Relaxed structures from a DFT study of these cases:
- C on O's site with added H near the interface of amorphous HfO2 on amorphous In3GaZn2O8
- C on O's site near the interface of amorphous HfO2 on amorphous In3GaZn2O8

They can include metastable forms and reference structures, such as a clean host or a free molecule. Learned potentials proposed many of the starting structures, and made any amorphous part.

A periodic cell (CGa10HHf40In30O159Zn20, charge +4, net moment 1 μB), relaxed in r2SCAN:
261
Lattice="11 0 0 0 11 0 0 0 26.6804" pbc="T T T"
O 4.366 5.717 0.335
In 1.717 9.227 0.257
O 5.08 10.973 0.479
Ga 0.829 4.064 0.734
O 3.472 8.242 0.724
In 9.631 1.812 0.939
O 10.498 5.373 0.92
Zn 5.076 1.843 1.027
O 0.411 7.757 1.135
O 7 5.286 1.445
Zn 6.911 7.38 1.416
O 7.405 9.634 1.479
O 8.855 7.324 1.624
In 9.607 9.375 1.785
In 1.884 0.928 1.922
O 0.582 2.589 1.913
In 4.861 9.486 1.939
O 0.689 10.193 1.898
O 1.949 5.044 1.956
In 3.655 6.498 2.107
Zn 7.212 0.405 2.238
In 8.881 5.223 2.337
O 3.575 2.13 2.363
Zn 5.879 4.088 2.403
Ga 0.73 6.422 2.413
O 9.228 0.387 2.463
O 6.397 2.247 2.491
O 9.142 3.168 2.805
O 5.393 7.591 2.766
O 3.121 10.394 2.919
Zn 2.996 3.766 3.198
O 2.111 7.297 3.344
O 4.587 4.988 3.482
O 5.768 10.689 3.528
O 10.52 5.843 3.68
In 1.538 9.227 3.682
Zn 4.234 0.863 3.783
Zn 7.709 2.399 3.926
O 10.269 9.055 3.914
In 10.97 3.354 3.993
O 0.659 1.249 4.292
O 7.927 5.556 4.292
In 9.942 0.09 4.491
In 5.809 6.503 4.61
In 9.252 7.332 4.644
O 1.86 3.86 4.737
O 7.996 0.636 4.894
O 7.289 8.009 4.976
In 6.612 9.88 5.258
O 3.5 1.311 5.474
O 7.085 3.041 5.692
O 3.908 6.87 5.721
O 9.8 3.563 5.755
O 1.837 9.347 5.782
Ga 8.134 4.582 5.896
In 2.662 5.199 6.067
In 1.532 1.048 6.199
O 6.353 5.42 6.377
O 4.763 9.643 6.411
Ga 3.333 8.436 6.485
O 10.593 0.04 6.6
O 9.982 7.762 6.569
Ga 4.294 0.385 6.843
Zn 5.499 3.515 6.789
In 7.742 1.356 6.86
Zn 0.228 9.182 6.93
O 7.462 10.291 7.151
O 1.034 5.421 7.336
O 5.649 1.473 7.384
O 3.834 4.163 7.43
In 10.661 3.902 7.688
O 8.803 5.13 7.667
O 2.793 0.323 7.906
Zn 6.252 6.341 7.942
O 0.806 2.155 7.983
Ga 9.284 6.902 7.975
O 2.815 8.031 8.245
O 8.894 2.113 8.4
In 10.395 0.623 8.723
Zn 1.53 6.615 8.73
O 7.663 7.476 8.742
O 6.245 3.666 8.946
O 0.468 9.705 8.928
In 7.071 9.542 8.981
Zn 5.652 1.771 9.304
Zn 2.214 1.93 9.279
O 10.623 7.038 9.342
In 2.54 9.829 9.421
In 4.264 4.458 9.465
In 8.138 3.714 9.649
O 5.382 6.325 9.641
O 9.056 10.077 9.636
O 3.973 2.444 9.932
O 10.157 4.228 9.923
O 2.671 5.735 10.133
O 4.531 9.426 10.118
O 6.561 0.322 10.161
Ga 10.377 8.83 10.238
In 3.878 7.453 10.628
O 2.32 0.464 10.686
Ga 9.932 5.928 10.821
O 10.338 1.169 10.944
In 7.008 6.995 10.925
O 2.075 8.367 11.105
O 1.543 3.031 11.163
O 6.904 9.01 11.163
In 8.445 0.264 11.261
O 8.107 5.277 11.256
O 9.227 7.645 11.285
O 7.738 2.428 11.483
Ga 5.512 10.261 11.452
Zn 0.85 0.237 11.873
In 3.306 2.002 11.935
H 5.951 1.853 11.963
In 10.598 3.127 11.974
In 2.026 4.913 11.98
O 10.786 9.596 12.016
O 3.952 4.088 12.132
O 10.958 5.39 12.254
O 5.352 1.191 12.364
O 5.153 6.855 12.354
C 8.455 2.587 12.598
In 1.257 8.303 12.986
In 9.055 8.674 13.13
Ga 4.895 5.196 13.209
O 8 10.515 13.153
Zn 8.011 5.223 13.266
O 5.163 9.928 13.323
O 2.202 0.836 13.373
O 8.017 2.098 13.645
O 2.144 6.381 13.565
O 6.408 4.342 13.724
O 7.647 7.27 13.844
Zn 5.826 8.063 13.827
O 0.913 3.521 13.861
O 10.597 7.53 14.043
Hf 6.378 0.497 14.306
Zn 3.473 10.347 14.401
O 9.348 4.61 14.475
Hf 0.157 5.589 14.482
O 2.333 8.777 14.725
Hf 1.204 1.773 14.968
O 4.309 5.328 14.983
O 5.228 2.052 15.069
O 0.348 10.705 15.232
Hf 3.135 6.949 15.434
O 4.925 7.994 15.538
Zn 9.649 0.352 15.567
Zn 8.368 6.809 15.64
O 7.791 0.22 15.721
O 10.379 2.195 15.724
Hf 5.851 3.99 15.727
O 5.311 10.683 15.878
O 1.559 5.78 16.031
O 2.72 0.167 16.078
O 2.457 2.683 16.173
O 10.061 6.013 16.309
O 7.495 2.834 16.404
O 6.994 5.512 16.358
Hf 9.287 3.875 16.46
Hf 1.352 9.684 16.723
Hf 4.244 1.368 16.78
O 7.653 8.093 16.928
Hf 5.768 8.998 17.12
O 4.702 3.486 17.304
O 2.481 7.927 17.265
O 10.771 8.373 17.381
Hf 7.729 1.111 17.541
O 0.096 4.099 17.603
O 9.483 10.796 17.651
Hf 0.602 6.483 17.755
Hf 1.984 3.438 17.959
O 5.826 1.287 18.221
O 8.613 4.688 18.189
O 9.26 2.162 18.311
Hf 7.059 6.058 18.343
O 5.287 7.439 18.309
Hf 8.988 8.895 18.34
O 4.416 9.93 18.43
O 1.276 10.705 18.437
O 7.166 10.109 18.468
O 3.326 1.962 18.624
O 2.163 5.253 18.764
O 0.896 2.169 19.138
Hf 10.492 0.621 19.281
O 5.964 4.872 19.344
Hf 5.212 3.049 19.424
O 8.329 7.257 19.437
Hf 3.594 8.179 19.386
Hf 10.036 3.743 19.492
O 10.648 5.902 19.515
O 1.462 7.749 19.706
O 9.994 9.558 19.974
Hf 5.837 10.69 20.029
Hf 2.496 0.719 20.07
O 6.855 2.434 20.363
O 4.5 1.071 20.674
O 9.815 1.989 20.741
O 8.666 4.567 20.722
Hf 1.513 5.829 20.702
O 3.613 6.609 20.665
O 2.698 9.737 20.706
O 5.042 9.024 20.843
O 0.641 0.214 21.004
O 0.485 4.037 21.047
O 4.306 3.705 21.126
Hf 9.263 6.405 21.172
Hf 0.688 9.108 21.202
O 7.281 10.661 21.351
O 2.297 1.959 21.693
Hf 7.465 3.452 21.941
O 0.092 7.017 21.872
Hf 0.323 2.169 22.112
O 7.974 7.656 22.062
Hf 4.412 5.507 22.23
O 6.426 5.184 22.386
O 2.265 5.665 22.563
Hf 3.888 9.123 22.593
Hf 4.139 2.157 22.652
Hf 8.178 9.565 22.667
O 1.95 8.577 22.808
O 10.196 9.422 22.775
O 4.189 0.026 23.075
O 8.894 5.447 23.079
O 6.184 2.337 23.185
O 8.868 2.66 23.256
O 4.824 7.373 23.25
O 4.035 4.054 23.615
O 0.589 0.684 23.713
O 0.433 3.269 23.82
Hf 7.257 6.6 23.803
Hf 1.351 6.884 23.871
O 8.611 10.952 24.243
O 7.281 8.66 24.267
O 3.209 1.827 24.538
Hf 9.707 4.225 24.542
Hf 7.503 1.722 24.676
Hf 10.493 10.255 24.69
O 3.746 9.181 24.83
O 6.125 0.195 24.895
O 10.934 5.91 24.926
O 5.754 5.793 24.985
O 2.804 6.305 25.071
Hf 4.122 0.105 25.235
O 0.578 8.506 25.235
Hf 1.171 1.894 25.265
O 8.043 3.513 25.495
O 8.395 6.249 25.505
Hf 3.868 4.301 25.597
Hf 4.494 7.372 25.598
Hf 7.265 9.898 26.079
O 10.848 0.559 26.198
O 10.594 3.118 26.191
O 9.278 9.144 26.219
O 5.316 3.125 26.311
O 2.178 3.489 26.285
Zn 6.771 4.707 26.302
Hf 10.02 7.102 26.369
O 2.387 0.287 26.489
O 7.915 0.959 26.638
O 6.044 8.277 26.557

A periodic cell (CGa10HHf40In30O159Zn20, charge +4, net moment 1 μB), relaxed in r2SCAN:
261
Lattice="11 0 0 0 11 0 0 0 26.6804" pbc="T T T"
In 1.734 9.22 0.27
O 4.385 5.713 0.352
O 5.099 10.961 0.492
Ga 0.839 4.058 0.737
O 3.488 8.239 0.742
In 9.638 1.803 0.945
O 10.506 5.362 0.915
Zn 5.093 1.827 1.056
O 0.431 7.746 1.143
O 7.012 5.275 1.44
Zn 6.924 7.364 1.415
O 7.419 9.639 1.493
O 8.869 7.323 1.615
In 9.622 9.375 1.792
O 0.599 2.579 1.91
O 0.708 10.184 1.903
In 1.9 0.92 1.952
O 1.959 5.045 1.95
In 4.875 9.49 1.964
In 3.659 6.498 2.115
Zn 7.229 0.389 2.301
In 8.894 5.224 2.332
O 3.592 2.116 2.393
Zn 5.89 4.092 2.422
Ga 0.744 6.419 2.425
O 9.248 0.385 2.471
O 6.423 2.249 2.487
O 9.16 3.168 2.779
O 5.405 7.59 2.753
O 3.136 10.387 2.946
Zn 3.014 3.761 3.203
O 2.119 7.285 3.375
O 4.589 4.999 3.488
O 5.775 10.684 3.56
O 10.521 5.859 3.679
In 1.545 9.223 3.697
Zn 4.239 0.852 3.833
Zn 7.733 2.422 3.919
O 10.286 9.068 3.91
In 10.989 3.336 3.971
O 0.697 1.242 4.293
O 7.923 5.587 4.253
In 9.958 0.101 4.505
In 5.812 6.548 4.597
In 9.258 7.352 4.632
O 1.852 3.902 4.715
O 8.008 0.661 4.884
O 7.303 8.045 4.949
In 6.63 9.903 5.307
O 3.545 1.326 5.528
O 7.066 3.075 5.657
O 9.786 3.586 5.696
O 3.92 6.955 5.718
O 1.849 9.419 5.791
Ga 8.114 4.615 5.851
In 2.639 5.298 5.997
In 1.568 1.016 6.216
O 6.354 5.476 6.336
O 9.975 7.82 6.549
Ga 3.346 8.509 6.514
O 4.796 9.694 6.485
O 10.601 0.066 6.596
In 7.731 1.398 6.845
Zn 5.478 3.549 6.764
Ga 4.344 0.446 6.937
Zn 0.24 9.209 6.952
O 7.532 10.325 7.166
O 3.78 4.204 7.331
O 1.029 5.492 7.296
O 5.69 1.541 7.469
In 10.707 3.922 7.583
O 8.825 5.187 7.591
O 2.81 0.332 7.945
Zn 6.162 6.371 7.912
O 0.826 2.174 7.983
Ga 9.266 6.966 7.951
O 2.761 8.077 8.236
O 8.928 2.231 8.306
In 10.348 0.673 8.7
Zn 1.492 6.653 8.742
O 7.623 7.499 8.71
O 6.191 3.879 8.764
O 0.435 9.78 8.936
In 7.14 9.587 9.02
Zn 2.246 1.938 9.29
O 10.593 7.121 9.306
Zn 5.796 1.919 9.435
In 8.117 3.93 9.403
In 4.188 4.507 9.353
In 2.511 9.838 9.458
O 5.272 6.405 9.603
O 10.165 4.353 9.806
O 9.028 10.209 9.75
O 4.016 2.503 9.902
O 6.473 0.253 10.111
O 2.619 5.719 10.147
Ga 10.366 8.949 10.278
O 4.389 9.397 10.327
O 2.324 0.487 10.711
In 3.778 7.439 10.729
Ga 9.94 6.04 10.792
In 6.916 7.013 10.842
O 10.302 1.219 10.887
O 7.519 2.548 10.922
O 1.89 8.302 11.06
O 1.598 2.999 11.153
O 8.105 5.356 11.193
O 6.832 8.978 11.226
In 8.304 0.588 11.303
O 9.228 7.73 11.257
Ga 5.478 10.298 11.524
In 10.59 3.183 11.571
H 7.062 2.905 11.698
Zn 0.832 0.323 11.868
In 3.489 1.934 11.918
In 2.038 4.859 12.014
O 10.759 9.704 12.081
O 3.934 4.027 12.199
O 10.965 5.427 12.195
O 5.351 1.024 12.418
O 5.091 6.785 12.387
In 1.157 8.313 12.979
In 8.947 8.755 13.057
O 7.877 10.568 13.083
Zn 7.848 5.372 13.17
C 9.191 3.086 13.288
Ga 4.86 5.137 13.254
O 2.214 0.877 13.395
O 8.393 2.172 13.46
O 5.093 9.819 13.477
O 2.109 6.396 13.56
O 6.405 4.302 13.744
O 7.595 7.262 13.818
Zn 5.746 8.009 13.844
O 1.04 3.712 13.946
O 10.482 7.527 13.98
O 9.219 4.149 14.12
Hf 6.297 0.433 14.271
Zn 3.34 10.358 14.298
Hf 0.17 5.593 14.387
O 2.269 8.742 14.717
Hf 1.201 1.931 14.873
O 4.253 5.284 15.017
O 5.179 2.001 15.102
O 0.479 10.797 15.291
Hf 3.103 6.947 15.43
Zn 9.743 0.322 15.545
O 7.906 0.283 15.598
Zn 8.233 6.775 15.612
O 4.901 7.946 15.605
O 10.388 2.228 15.668
Hf 5.791 3.934 15.765
O 9.828 5.712 15.93
O 1.444 5.884 16.019
O 5.55 10.694 16.041
O 2.461 2.513 16.222
O 2.942 10.905 16.174
O 7.455 2.808 16.408
O 6.9 5.483 16.403
Hf 9.265 3.785 16.521
Hf 1.409 9.682 16.727
Hf 4.297 1.256 16.842
O 7.661 8.047 16.937
Hf 5.778 8.945 17.154
O 2.514 7.877 17.307
O 4.663 3.443 17.355
O 10.769 8.244 17.367
Hf 7.73 1.009 17.463
O 0.132 4.106 17.608
O 9.512 10.734 17.63
Hf 0.748 6.5 17.87
Hf 2.016 3.369 17.981
O 9.261 2.13 18.239
O 8.642 4.677 18.198
O 5.875 1.263 18.288
Hf 9.016 8.831 18.339
Hf 7.048 6.02 18.378
O 5.323 7.394 18.396
O 4.461 9.894 18.483
O 7.205 10.064 18.479
O 1.29 10.67 18.457
O 3.34 1.889 18.664
O 2.223 5.193 18.798
O 0.896 2.138 19.135
Hf 10.502 0.575 19.27
O 5.984 4.821 19.385
Hf 3.646 8.143 19.436
Hf 5.22 3.006 19.472
Hf 10.063 3.704 19.492
O 10.682 5.864 19.541
O 8.348 7.215 19.452
O 1.492 7.675 19.693
O 10.027 9.504 19.963
Hf 5.874 10.677 20.047
Hf 2.508 0.672 20.112
O 6.851 2.414 20.436
O 4.515 1.034 20.714
O 9.825 1.948 20.71
O 8.693 4.525 20.723
O 3.625 6.58 20.719
O 2.702 9.689 20.725
Hf 1.539 5.762 20.755
O 5.064 9.011 20.887
O 0.637 0.172 21.011
O 0.5 3.986 21.059
O 4.288 3.683 21.156
Hf 9.284 6.364 21.184
Hf 0.696 9.066 21.221
O 7.327 10.634 21.355
O 2.294 1.915 21.722
O 0.118 6.979 21.882
Hf 7.489 3.446 21.976
Hf 0.308 2.118 22.13
O 8.005 7.622 22.077
Hf 4.43 5.479 22.278
O 6.439 5.173 22.398
O 2.273 5.62 22.609
Hf 3.901 9.102 22.626
Hf 4.15 2.132 22.677
Hf 8.2 9.532 22.677
O 1.961 8.548 22.825
O 10.221 9.389 22.779
O 4.2 0.004 23.101
O 8.901 5.4 23.081
O 6.2 2.325 23.211
O 8.916 2.615 23.25
O 4.828 7.355 23.284
O 0.602 0.656 23.723
O 4.055 4.025 23.651
O 0.457 3.239 23.824
Hf 7.276 6.582 23.824
Hf 1.368 6.864 23.902
O 8.633 10.922 24.24
O 7.293 8.64 24.274
Hf 9.737 4.197 24.546
O 3.22 1.801 24.556
Hf 7.531 1.69 24.676
Hf 10.508 10.231 24.706
O 6.142 0.175 24.904
O 10.945 5.888 24.933
O 3.75 9.165 24.854
O 5.768 5.774 24.998
O 2.817 6.29 25.101
O 0.591 8.484 25.25
Hf 4.137 0.088 25.259
Hf 1.189 1.871 25.279
O 8.051 3.5 25.466
O 8.414 6.244 25.508
Hf 3.878 4.291 25.628
Hf 4.513 7.359 25.619
Hf 7.28 9.889 26.096
O 10.863 0.538 26.205
O 10.606 3.098 26.194
O 9.292 9.134 26.227
O 5.319 3.116 26.344
O 2.187 3.471 26.294
Zn 6.781 4.669 26.309
Hf 10.035 7.091 26.381
O 2.402 0.278 26.508
O 7.94 0.948 26.627
O 6.063 8.268 26.563

A periodic cell (CGa10HHf40In30O159Zn20, charge +3), relaxed in r2SCAN:
261
Lattice="11 0 0 0 11 0 0 0 26.6804" pbc="T T T"
In 1.723 9.236 0.24
O 4.367 5.737 0.336
O 5.069 10.998 0.491
Ga 0.837 4.073 0.727
O 3.47 8.256 0.729
In 9.635 1.822 0.916
O 10.511 5.389 0.912
Zn 5.059 1.857 1.039
O 0.411 7.777 1.139
O 7.01 5.301 1.423
Zn 6.913 7.386 1.399
O 7.402 9.653 1.476
O 8.856 7.341 1.635
In 9.609 9.392 1.762
In 1.894 0.944 1.908
O 0.593 2.603 1.912
O 1.952 5.058 1.949
In 4.872 9.501 1.935
O 0.692 10.214 1.883
In 3.646 6.52 2.098
Zn 7.206 0.425 2.235
In 8.884 5.242 2.32
O 9.23 0.404 2.436
O 3.574 2.143 2.396
Zn 5.859 4.118 2.361
Ga 0.729 6.433 2.405
O 6.41 2.28 2.456
O 5.39 7.604 2.75
O 9.159 3.194 2.781
O 3.121 10.402 2.91
Zn 3.005 3.791 3.212
O 2.103 7.306 3.349
O 4.592 5.016 3.473
O 5.761 10.712 3.538
O 10.511 5.873 3.667
In 1.528 9.24 3.653
Zn 4.209 0.854 3.813
Zn 7.702 2.471 3.887
O 10.267 9.091 3.891
In 10.988 3.372 3.98
O 0.657 1.282 4.296
O 7.912 5.608 4.266
In 9.93 0.131 4.453
In 5.8 6.554 4.598
In 9.228 7.375 4.587
O 1.856 3.948 4.728
O 7.982 0.701 4.835
O 7.279 8.076 4.908
In 6.621 9.932 5.284
O 3.458 1.277 5.497
O 7.054 3.141 5.625
O 9.794 3.632 5.708
O 3.897 6.946 5.707
O 1.815 9.399 5.749
Ga 8.12 4.648 5.872
In 2.632 5.288 6.073
In 1.518 0.967 6.214
O 6.359 5.54 6.384
O 4.78 9.675 6.428
O 10.557 0.021 6.529
O 9.916 7.765 6.524
Ga 3.314 8.507 6.487
In 7.687 1.433 6.779
Zn 5.486 3.609 6.79
Ga 4.283 0.406 6.897
Zn 0.202 9.148 6.903
O 7.563 10.359 7.135
O 5.627 1.565 7.264
O 3.846 4.324 7.426
O 1.04 5.463 7.378
In 10.687 3.911 7.627
O 8.783 5.14 7.638
O 2.788 0.256 7.944
O 0.808 2.148 7.917
Zn 6.006 6.428 7.947
Ga 9.177 6.941 7.939
O 2.762 8.078 8.206
O 8.868 2.205 8.257
In 10.286 0.604 8.604
O 7.553 7.521 8.683
O 6.176 3.71 8.845
Zn 1.499 6.665 8.821
O 0.411 9.732 8.816
In 7.198 9.639 9.018
Zn 5.622 1.792 9.24
Zn 2.118 1.885 9.337
O 10.51 7.001 9.252
In 8.098 3.834 9.446
In 4.201 4.476 9.503
In 2.477 9.769 9.486
O 5.22 6.403 9.677
O 5.86 0.022 9.781
O 3.924 2.449 9.833
O 10.133 4.226 9.85
O 9.075 10.135 9.796
O 2.58 5.696 10.223
Ga 10.539 8.818 10.278
O 10.42 1.312 10.562
O 2.269 0.437 10.721
Ga 9.931 5.962 10.784
O 1.384 8.193 10.829
In 6.929 7.017 10.856
O 3.929 9.24 10.966
In 3.675 7.251 11.096
O 6.793 9.013 11.119
O 1.69 2.972 11.197
O 8.11 5.344 11.153
O 7.3 2.906 11.327
O 9.282 7.685 11.275
Ga 5.411 10.226 11.483
In 8.904 0.259 11.611
In 10.687 3.075 11.651
In 3.57 1.889 11.88
Zn 0.858 0.422 11.998
O 4.072 4.047 12.046
C 7.562 1.962 12.075
In 2.082 4.788 12.144
O 10.669 9.796 12.108
O 10.904 5.241 12.194
O 5.437 0.929 12.362
O 5.332 6.715 12.408
In 1.201 8.367 12.889
H 7.305 2.191 13.149
O 2.567 6.642 13.138
O 10.593 1.529 13.151
Ga 4.964 5.074 13.238
Zn 7.958 5.119 13.163
In 9.02 8.546 13.156
O 8.008 10.328 13.301
O 2.474 0.903 13.456
O 5.171 9.753 13.536
O 6.442 4.203 13.822
O 1.206 3.852 13.93
O 7.659 7.121 13.868
O 10.641 7.448 13.916
Zn 5.863 7.954 13.906
Hf 6.308 0.341 14.289
Zn 3.392 10.342 14.308
O 9.279 4.449 14.376
Hf 0.001 5.516 14.425
O 2.231 8.764 14.648
Hf 1.145 1.964 14.733
Zn 9.742 0.638 14.878
O 4.257 5.282 14.949
O 5.2 1.941 15.116
O 0.46 10.887 15.319
Hf 3.14 6.996 15.351
O 7.986 0.567 15.463
O 4.927 7.942 15.616
O 10.455 2.371 15.734
Zn 8.252 6.699 15.681
Hf 5.78 3.914 15.799
O 1.492 5.893 15.831
O 5.704 10.681 16.105
O 2.437 2.382 16.193
O 9.981 5.925 16.232
O 3.05 10.745 16.222
O 7.445 2.88 16.448
O 6.848 5.503 16.433
Hf 9.262 3.838 16.47
Hf 1.35 9.717 16.699
Hf 4.289 1.201 16.837
O 7.668 8.05 16.94
O 2.489 7.858 17.233
Hf 5.796 8.922 17.193
Hf 7.778 1.001 17.397
O 4.577 3.455 17.353
O 10.784 8.293 17.358
O 0.154 4.14 17.585
Hf 0.649 6.426 17.681
O 9.473 10.737 17.658
Hf 2.044 3.346 17.903
O 9.252 2.145 18.234
O 8.634 4.693 18.206
O 5.9 1.278 18.268
Hf 9.033 8.848 18.329
Hf 7.045 6.008 18.403
O 5.31 7.385 18.419
O 4.469 9.905 18.497
O 7.199 10.052 18.491
O 1.286 10.687 18.453
O 3.344 1.867 18.651
O 2.19 5.211 18.71
O 0.901 2.166 19.111
Hf 10.495 0.598 19.231
Hf 5.211 2.984 19.448
Hf 10.071 3.723 19.448
O 5.979 4.797 19.395
Hf 3.612 8.163 19.401
O 10.681 5.896 19.497
O 8.333 7.229 19.462
O 1.499 7.731 19.711
O 10.022 9.509 19.975
Hf 5.885 10.697 20.032
Hf 2.497 0.683 20.097
O 6.834 2.401 20.448
O 4.513 1.05 20.707
O 9.822 1.973 20.692
O 8.706 4.535 20.722
Hf 1.537 5.797 20.654
O 3.628 6.581 20.663
O 2.709 9.718 20.732
O 5.066 9.031 20.887
O 0.629 0.2 20.995
O 0.494 4.014 21.035
O 4.283 3.684 21.139
Hf 9.291 6.379 21.144
Hf 0.698 9.084 21.19
O 7.32 10.653 21.369
O 2.294 1.933 21.713
Hf 7.484 3.458 21.949
O 0.112 6.995 21.865
Hf 0.31 2.153 22.083
O 8.007 7.628 22.073
Hf 4.413 5.49 22.224
O 6.428 5.186 22.383
O 2.267 5.639 22.543
Hf 3.899 9.126 22.597
Hf 4.147 2.151 22.654
Hf 8.198 9.536 22.663
O 1.959 8.565 22.82
O 10.216 9.402 22.781
O 4.195 0.026 23.097
O 8.892 5.413 23.079
O 6.194 2.349 23.22
O 8.899 2.627 23.245
O 4.808 7.364 23.268
O 4.044 4.051 23.626
O 0.599 0.674 23.708
O 0.443 3.257 23.807
Hf 7.271 6.587 23.796
Hf 1.36 6.864 23.834
O 8.62 10.926 24.246
O 7.28 8.647 24.267
O 3.216 1.829 24.549
Hf 9.727 4.212 24.523
Hf 7.526 1.707 24.659
Hf 10.509 10.248 24.678
O 3.742 9.188 24.849
O 6.135 0.19 24.903
O 10.942 5.905 24.913
O 5.766 5.795 24.99
O 2.809 6.298 25.065
Hf 4.13 0.11 25.24
Hf 1.179 1.896 25.249
O 0.578 8.494 25.237
O 8.057 3.504 25.477
O 8.407 6.262 25.506
Hf 3.865 4.316 25.598
Hf 4.498 7.374 25.585
Hf 7.279 9.895 26.067
O 10.853 0.566 26.188
O 10.607 3.127 26.188
O 9.288 9.143 26.221
O 2.184 3.488 26.286
Zn 6.784 4.695 26.285
O 5.308 3.16 26.352
Hf 10.04 7.103 26.351
O 2.389 0.295 26.491
O 7.925 0.96 26.629
O 6.038 8.294 26.56
